{"formula": "Cu2Ti2GeO8", "sg": "C2/m", "xc": "HSE06, on the structure from r2SCAN+U", "electronic contribution to the dielectric constant": 4.59}
{"formula": "LiNbO3", "sg": "P63", "xc": "hybrid DFT (HSE06)", "electronic contribution to the dielectric constant": 4.71, "lowest zone-center optical phonon frequency [cm-1]": 211, "max. Gamma-point phonon frequency (incl. LO/TO splitting) [cm-1]": 879, "lab value": "LiNbO3 (R3c): electronic permittivity 4.5 (single crystal, at 1060 nm, square of refractive index at 1.06 um)"}
{"formula": "Pb2HfO4 (lead hafnium oxide)", "sg": "Pbam, no. 55", "xc": "B3LYP", "electronic contribution to the dielectric constant": 4.57, "lowest zone-center optical phonon frequency [cm-1]": 41, "max. Gamma-point phonon frequency (incl. LO/TO splitting) [cm-1]": 643}
{"formula": "AcZrNbO6 (actinium zirconium niobium oxide)", "sg": "P-31c, no. 163", "xc": "DFT (r2SCAN)", "electronic contribution to the dielectric constant": 4.18, "lowest zone-center optical phonon frequency [cm-1]": 73, "max. Gamma-point phonon frequency (incl. LO/TO splitting) [cm-1]": 717}
{"formula": "cation-ordered orthorhombic zinc titanium nitride", "xc": "DFT (r2SCAN)", "electronic contribution to the dielectric constant": 7.24, "lowest zone-center optical phonon frequency [cm-1]": 124, "max. Gamma-point phonon frequency (incl. LO/TO splitting) [cm-1]": 822}
{"formula": "GeWO4", "sg": "P-42_1m, no. 113", "xc": "r2SCANh", "electronic contribution to the dielectric constant": 6.38, "lowest zone-center optical phonon frequency [cm-1]": 42, "max. Gamma-point phonon frequency (incl. LO/TO splitting) [cm-1]": 992}
{"formula": "Ta3V5O20 (tantalum vanadium oxide)", "sg": "P1, no. 1", "xc": "r2SCAN+U", "electronic contribution to the dielectric constant": 4.96, "wavenumber of the softest optical phonon [cm-1]": 29, "max. Gamma-point phonon frequency (incl. LO/TO splitting) [cm-1]": 1026, "highest principal index of refraction": 2.33, "maximum principal-axis Born charge Z* for V [e]": 9.75}
{"formula": "Ga4GeTe4", "sg": "I-4", "xc": "r2SCANh", "electronic contribution to the dielectric constant": 9.85, "lowest zone-center optical phonon frequency [cm-1]": 69, "max. Gamma-point phonon frequency (incl. LO/TO splitting) [cm-1]": 276}
{"formula": "CuAlAs2 (copper aluminum arsenide)", "sg": "P-42_1m, no. 113", "xc": "r2SCANh", "electronic contribution to the dielectric constant": 11.98, "lowest zone-center optical phonon frequency [cm-1]": 71, "max. Gamma-point phonon frequency (incl. LO/TO splitting) [cm-1]": 361}
{"formula": "Sc2Si3O9", "sg": "P-1, no. 2", "xc": "DFT (r2SCAN)", "electronic contribution to the dielectric constant": 3.17, "lowest zone-center optical phonon frequency [cm-1]": 55, "max. Gamma-point phonon frequency (incl. LO/TO splitting) [cm-1]": 1226}
{"formula": "Y3Ge6N11", "sg": "P4bm, no. 100", "xc": "r2SCANh", "electronic contribution to the dielectric constant": 5.06, "lowest zone-center optical phonon frequency [cm-1]": -144, "max. Gamma-point phonon frequency (incl. LO/TO splitting) [cm-1]": 1069}
{"formula": "BaSr7Ga4Nb4O24", "sg": "P-4, no. 81", "xc": "PBE0", "electronic contribution to the dielectric constant": 4.17, "lowest zone-center optical phonon frequency [cm-1]": -14, "max. Gamma-point phonon frequency (incl. LO/TO splitting) [cm-1]": 850}
{"formula": "Ca2Ru2O7 (calcium ruthenium oxide)", "sg": "Ima2, no. 46", "xc": "HSE06, on the structure from r2SCAN", "electronic contribution to the dielectric constant": 7.44}
{"formula": "Cs2Hf3O6(O2)", "sg": "C2/m", "xc": "hybrid DFT (HSE06)", "electronic contribution to the dielectric constant": 3.04, "lowest zone-center optical phonon frequency [cm-1]": 42, "max. Gamma-point phonon frequency (incl. LO/TO splitting) [cm-1]": 954}
{"formula": "olivine magnesium orthosilicate", "xc": "DFT (r2SCAN)", "electronic contribution to the dielectric constant": 2.73, "lowest zone-center optical phonon frequency [cm-1]": 104, "max. Gamma-point phonon frequency (incl. LO/TO splitting) [cm-1]": 1078}
{"formula": "Na3Ag2AuS3", "sg": "Cmcm", "xc": "DFT (r2SCAN)", "electronic contribution to the dielectric constant": 4.02, "lowest zone-center optical phonon frequency [cm-1]": 25, "max. Gamma-point phonon frequency (incl. LO/TO splitting) [cm-1]": 354}